DFT results

ZnInGaO4 in R3m, W on In's site, ordered model, charge +2, 1 unpaired electron, no free-carrier scattering, 1e20 defects/cm³, averaged over directions / r2SCAN + T-matrix and Boltzmann transport (remark: this method missed its lab check on dopants that give free carriers; leaves out scattering by the defect's spin or reorientation; the change in the bonds probably reaches beyond the atoms calculated; the real, disordered material conducts heat much less well) / lattice thermal conductivity at 300 K (with only the defect's mass change): 22.2 W/(m K)
tetragonal rutile SnO2, Fe interstitial (Fe(i)), orientation-averaged, defect charge +2, spin moment 4 μB, neglecting scattering by free electrons and holes / r2SCAN + T-matrix and Boltzmann transport (remark: this method missed its lab check on dopants that give free carriers; the defect's scattering is probably a little low; leaves out scattering by the defect's spin or reorientation) / lattice thermal conductivity at 300 K (1e17 defects/cm³): 47.1 W/(m K) / lattice thermal conductivity at 300 K (1e18 defects/cm³): 46.8 W/(m K) / lattice thermal conductivity at 300 K (1e19 defects/cm³): 44.0 W/(m K) / lattice thermal conductivity at 300 K (1e20 defects/cm³): 31.0 W/(m K) / lattice thermal conductivity at 300 K (1e21 defects/cm³): 13.8 W/(m K)